Calculated properties

Crystal  Space group  System  Functional  Remark  Result
orthorhombic PbZrO3  -  Li_Pb, at Wyckoff position 4g with 4 O neighbours, mean distance 2.50 Å, under its most favourable growth conditions, chemical potentials of -2.71 eV (Li) and -1.39 eV (Pb) relative to their elemental phases  r2SCAN with HSE06 band edges  not checked against measurements  E_f(q = +1, EF = E_VBM) 1.12 eV; E_f(q = -1, EF = E_VBM) 2.05 eV; ΔHf (EF = E_VBM + Eg/2) 0.12 eV
amorphous ternary oxide containing indium and zinc in a mole ratio of 5 to 1  -  Zn atom (bonded to 5 O at 1.93 to 2.36 Å), defect-free, melt-quenched sample 3  r2SCAN with semicore states  such values missed their lab check; a learned potential made the glass  C_Q(⁶⁷Zn) 17.4 MHz
the gas-phase abstraction Ru(Me-amd)2(CO)2 + CH3 → Ru(CH3NC(CH2)NCH3)(Me-amd)(CO)2 + CH4  -  Me-amd: N,N'-dimethylacetamidinate  transition-state theory with Eckart tunneling on ωB97M-V//ωB97X-D3(BJ)  not checked against measurements  common logarithm of the limiting high-pressure reaction probability per collision at 100 °C -9.2; common logarithm of the limiting high-pressure reaction probability per collision at 200 °C -8.3; common logarithm of the limiting high-pressure reaction probability per collision at 300 °C -7.6; common logarithm of the limiting high-pressure reaction probability per collision at 400 °C -7.1
monoclinic ZrO2  -  Nb_Zr–C_O pair, charge 0, spin 1/2, on the O site with 4 Zr at a mean 2.21 Å, about C1 symmetry, nucleus: Zr with 6 O at 2.04 to 2.29 Å and 1 C at 2.38 Å, 2.38 Å from the atom with the most spin  hybrid DFT (HSE06)  hardly checked against measurements for such a metal; this charge is never the stable one; the isotropic part is numerically unsure by about 3 MHz; the isotropic part lacks core polarization  isotropic ⁹¹Zr HFCC -51.2 MHz
beta-Si3N4  -  Ti_Si–Mg_Si pair, charge -1, C1 symmetry, local vibrational mode: the 2nd highest of 4, mostly of atoms other than the defect's Mg  PBEsol at r2SCAN's lattice  may lie within the host's longitudinal optical band  vibrational frequency in the harmonic approximation 1117 cm^-1
anatase (TiO2)  -  Sn_Ti, spin-polarized, total moment 1 μB at charge state +1 and 0 μB at charge state 0  DD-r2SCAN  the host also self-traps holes; from an extrapolated curve; such barriers missed their lab check, and real ones can be far lower  classical hole trapping barrier from configuration-coordinate potential energy curves, defect charge 0 before capture 0.02 eV; Marcus hole-capture barrier, q = 0 0.04 eV
the aqueous oxidation of the Ge-Ge bond of Ge(GeH3)(OH)F-GeH3 (a cluster model of germanium) by peracetic acid  -  3 further explicit waters, etchant at 1 mol/L, multistep oxidation  ωB97M-V/SMD//B3LYP-D4  this method missed its lab check; B3LYP-D4 and ωB97M-V disagree, so the saddle may be misplaced; probably too high, as this functional overestimates saddles with a long O-O bond; ωB97M-V's barriers for Ge and SiGe are far above those from measured etch rates  Δ‡G at 25 °C (greatest increase from the reactants or any preceding local minimum) 105.5 kJ/mol; log10 k (Eyring, per bond, k in s⁻¹, 25 °C, 1 M etchant) -5.7; base-10 logarithm of the second-order rate constant per bond in L/(mol·s) from the Eyring equation at 25 °C and infinite dilution -5.7
amorphous ternary oxide containing indium and gallium in a mole ratio of 1 to 1  -  O atom (bonded to 2 In and 1 Ga; 2.53 Å from the defect) at interstitial H (charge +1; as a hydroxyl; nearest metals In at 2.5 Å, Ga at 2.7 Å, In at 2.7 Å, In at 2.8 Å and Ga at 2.9 Å)  DFT (r2SCAN)  not checked against measurements; a learned potential made the glass; without the cell's charged background, about 0.2 eV higher per unit of positive charge; with the core hole its sign may differ  initial-state ΔBE(O 1s) vs. the O mean in the defect-free film -0.21 eV; O 1s binding energy shift without final-state effects, relative to the same atom in the absence of the defect 0.00 eV
amorphous ternary oxide containing indium and gallium in a mole ratio of 1 to 2  -  O atom (bonded to 1 In and 2 Ga; 2.32 Å from the defect) at interstitial H (charge -1; as a hydroxyl; nearest metals Ga at 2.5 Å, Ga at 2.6 Å, In at 2.9 Å, In at 3.1 Å and Ga at 3.3 Å)  HSE06 on r2SCAN geometries  such values missed their lab check; a learned potential made the glass; it may ionize in a larger cell; metals trap two of the electrons, and in HSE06 such forms are almost never as stable as charge +1  ¹⁷O C_Q 6.55 MHz
the gas-phase protolysis Ga(CH3)3 + HN(CH3)2 → Ga(N(CH3)2)(CH3)2 + CH4  -  -  CCSD(T)//ωB97X-D3(BJ)  -  enthalpy of reaction at 298 K -75.3 kJ/mol
Mo3Si  Pm-3n  Br_i, preferred site, Br with 1 Si and 3 Mo as neighbors, host Si displaced from regular lattice positions  DFT (r2SCAN)  -  d_min(Br-Si) 2.14 Å; d_min(Br-Mo) 2.33 Å; Br offset from the closest perfect-lattice Si position (a vacancy) 1.40 Å
wurtzite GaN with Be on 25% of the cation sites and Ge on 25% of the cation sites  -  stress-free, one quasi-random Ga24Be12Ge12N48 cell  r2SCAN+rVV10  -  ECN(N) 3.9; mean bond length around N 1.877 Å
amorphous In-Ga-Zn oxide (In:Ga:Zn = 2:1:3)  -  H atom (neighbours Zn at 1.65 Å (which has 3 O), Ga at 1.77 Å (4 O); nearest O at 2.52 and 2.54 Å) at an O vacancy with one H 3.5 Å away (charge 0; as H on metal; the missing O was bonded to 1 Ga and 3 Zn; the metals nearest to the vacant site are Zn at 1.6 Å, Zn at 2.0 Å, Zn at 2.0 Å, Zn at 2.2 Å and Zn at 3.2 Å)  HSE06 on r2SCAN geometries  not checked against measurements; a learned potential made the glass; this form is never the stable one in HSE06  A_iso(¹H) 2.3 MHz; ¹H hyperfine interaction along the principal axis of weakest coupling 1.3 MHz; ¹H A-tensor principal value (middle by absolute value) 1.4 MHz; ¹H hyperfine interaction along the principal axis of strongest coupling 4.1 MHz
gas-phase reaction SiHCl2NH2 + NH3 → SiHCl(NH2)2 + HCl  -  -  transition-state theory with Eckart tunneling on PBE0-D3(BJ)//ωB97X-D3(BJ)  the same calculation in ωB97M-V missed its lab check on rates  log10(k∞/cm³ molecule⁻¹ s⁻¹) at 100 °C -16.0; log10(k∞/cm³ molecule⁻¹ s⁻¹) at 200 °C -15.6; log10(k∞/cm³ molecule⁻¹ s⁻¹) at 300 °C -15.3; log10(k∞/cm³ molecule⁻¹ s⁻¹) at 400 °C -15.1
interstitial hydrogen close to the interface of o-HfO2(100) with amorphous SiO2  -  at a depth of 4.0 Å inside orthorhombic HfO2 measured from interface 2, with 1 O bond(s) in the +1 charge state and 3 Hf bond(s) in the -2 charge state  HISS  one site in one model; shallow levels aren't counted  thermodynamically stable charge state at EF = E_VBM of orthorhombic HfO2 1 e; lowest-energy charge state with the Fermi level at the conduction-band minimum of orthorhombic HfO2 -1 e
amorphous phase of In-Ga-Zn-O with 1:2:1 cation stoichiometry  -  O atom (bonded to 2 In and 1 Ga; 2.56 Å from the defect) at an O vacancy holding one H (charge -1; as H on metal; the missing O was bonded to 2 In and 1 Ga; nearest metals Zn at 1.6 Å, Ga at 1.7 Å, In at 2.3 Å, In at 2.5 Å and In at 3.7 Å)  DFT (r2SCAN)  such values missed their lab check; a learned potential made the glass; metals trap two of the electrons, and in HSE06 such forms are almost never as stable as charge +1  ¹⁷O C_Q 6.42 MHz; asymmetry ηQ of the quadrupole coupling tensor 0.36
aqueous reaction Si(NH2)F2-NHSiH3 + H3PO4 + H3O⁺ (Si–N cleavage, silicon nitride cluster model)  -  reactants plus 3 explicit H2O, preformed etchant complex conc. 1 M, associative mechanism  ωB97M-V/C-PCM//B3LYP-D4  this method missed its lab check; the change with temperature is unreliable; probably overstates the barrier, as another protonated group would leave first; ωB97M-V's Si-N barriers are far below those from measured etch rates  base-10 logarithm of the per-bond Eyring rate in s⁻¹ at 80 °C and a pre-associated etchant concentration of 1 mol L⁻¹ 5.4; base-10 logarithm of the per-bond Eyring rate in s⁻¹ at 160 °C and a pre-associated etchant concentration of 1 mol L⁻¹ 6.9
amorphous SiO2 with 4.1 OH per nm²  -  etch step (*O)3SiF + PF5(g) → (*O)2SiF2 + *OPF4 (PF5 breaking the Si-O back bond), at the Si that starts bonded to F at 1.58, O at 1.60, O at 1.61 and O at 1.63 Å, whose 1.60 Å bond breaks, 1.45 nm² cell  r2SCAN+rVV10  one patch of a glass that a learned potential made; one site of one small amorphous model; the reference surface relaxed to a lower form; the surface is metastable, as it has a lower form; charges from the smooth valence density  summed Bader partial charge of the atoms supplied by the gas (transition state) -0.09 e; net Bader charge on the atoms originating from the gas, with the products adsorbed -0.13 e
Ir(CH2CHCH2)(CO)3(ads) → Ir(CH2CCH2)(CO)3(ads) + H(ads) on Ir(111) at an O precoverage of 7.4 nm⁻²  -  surface cell area 1.61 nm²  optB88-vdW//rev-vdW-DF2  the same calculation in rev-vdW-DF2 missed its lab check on clean surfaces' barriers; the barrier may be far too high, as the path may not begin at the reactant's lowest pose  ETS relative to the gas-phase reactant -1.53 eV; ΔEa,app (covered − clean), with gas-phase reference states 1.74 eV
La,F-codoped monoclinic HfO2 (P21/c) with La on 12.5% of cation sites and F on 6.25% of anion sites  -  fully relaxed, single Hf28La4O60F4 SQS  r2SCAN+rVV10  not checked against measurements  bulk modulus K (VRH) 194 GPa; VRH shear modulus 84 GPa
AlH(CH3)2 on Al/Sc-terminated Al3Sc(111) with 8.6 preadsorbed CH3 per nm²  -  surface cell area 1.16 nm²  optB88-vdW//rev-vdW-DF2  the same calculation in rev-vdW-DF2 missed its lab check on clean surfaces; an adsorbed state may be short-lived; it binds differently on the clean surface  shift in adsorption energy vs. the clean surface (positive if weaker) 0.87 eV
vitreous TiSi2O6  -  one Kr atom, at one cell's bottleneck, in a ring of 4 Ti, 4 Si and 8 O atoms, centred 1.81 Å from the nearest atom of the undisturbed glass, closest contact Kr to O 2.78 Å  rev-vdW-DF2 on r2SCAN+rVV10 geometries  not checked against measurements; a learned potential made the glass; bonds of the glass change  activation energy for permeation, from the gas phase to the top of the easiest path through the glass 2.06 eV; bottleneck energy of the easiest diffusion path through the glass, relative to the most stable site 2.32 eV
Si0.5Ge0.5(100) with Si–OH and Ge–H on every dimer, alternating sides along the dimer row  -  Cl atom (in Cl3Ti; bonded to Ti; accepting an H bond from O; one of 3 alike) of the adsorbed product of the step O-H* + TiCl4 → O-TiCl3* + HCl, at a coverage of 0.82/nm²  HSE06 ΔSCF on r2SCAN+rVV10 geometries  not checked against measurements; one random arrangement of the alloy; the product may have lower forms; less sure, as electrons probably drifted into a level that the hole pulls down  EB(Cl 2p3/2) − EB(Cl 2p3/2, Cl bonded to Ti in TiCl4 gas) -2.07 eV
amorphous ternary oxide containing gallium and zinc in a mole ratio of 2 to 1  -  Zn atom (bonded to 3 O and 1 H; to 5 O without the defect; 1.93 Å from the defect) at an O vacancy holding two H (charge 0; as two H on metals; the missing O was bonded to 2 Ga and 2 Zn; nearest metals Ga at 2.2 Å, Ga at 2.4 Å, Zn at 2.5 Å, Zn at 2.6 Å and Ga at 3.6 Å)  HSE06 on r2SCAN geometries  such values missed their lab check; a learned potential made the glass  C_Q(⁶⁷Zn) 30.4 MHz